DFT results

formula; space group; system; theory; result
As2O5; No. 15; -; a learned potential, harmonic, on a structure that the potential relaxed and DFT didn't; "lowest optical phonon at Γ (negative if imaginary) by a learned potential 104 cm⁻¹; highest phonon at Γ without the LO shift by a learned potential 992 cm⁻¹; lowest phonon among the waves that double the cell (negative if imaginary) by a learned potential 78 cm⁻¹; most imaginary phonon (negative, or 0 if there is none) by a learned potential 0 cm⁻¹; top of the phonon spectrum by a learned potential 1041 cm⁻¹; mean phonon frequency by a learned potential 469 cm⁻¹"
NaPtGa2Al4; No. 123; -; DFT (r2SCAN); volume 18.7 Å³/atom
NdNbO4; No. 15; -; DFT (r2SCAN); "density 6.22 g/cm³; energy above competing phases -94 meV/atom"
BiAuP2S6; No. 146; -; r2SCAN, static, by perturbation theory; "powder-averaged static d 21.53 pm/V; largest static d for like polarisations 30.73 pm/V"
CuI; No. 12; -; r2SCAN+rVV10 with the gap of HSE06, with independent particles; "film's extinction coefficient k at 193 nm 1.36; film's refractive index n at 193 nm 2.55"
MgMnGe2O6; No. 146; start: HSE06; spin-polarised G0W0 from HSE06; margin from the conduction edge up to the lowest empty d level by G0W0 from HSE06 2.26 eV
BaSr2BiF4; No. 123; -; DFT (r2SCAN); formation energy -3.40 eV/atom
BeV2O6; No. 5; -; r2SCAN+U; net magnetic moment 0.00 μB/atom
NaVMoO6; No. 1; -; at 0 K, r2SCAN+rVV10; "largest clamped Pockels coefficient r 82.45 pm/V; largest clamped n³r 1075.9 pm/V; clamped n³r over the permittivity along the field in the best direction 24.08 pm/V"
Ag3HgVO4; No. 1; -; DFT (r2SCAN); bulk modulus 85 GPa
KSrIrWO6; F-43m; -; DFT (PBEsol); "electronic permittivity 8.99; lowest optical vibration at Γ 36 cm⁻¹; highest vibration at Γ, with the longitudinal shift 862 cm⁻¹; largest principal Born charge of W 10.97 e; largest principal refractive index 3.00"
CdGeN2; No. 33; -; DFT (r2SCAN); computed band gap 1.44 eV